Simulation summary

RPBE on rescaled r²SCAN geometries predicts that Al2Sc (Fd-3m) has a DOS_bulk(E_F) of 0.631 states/(eV atom).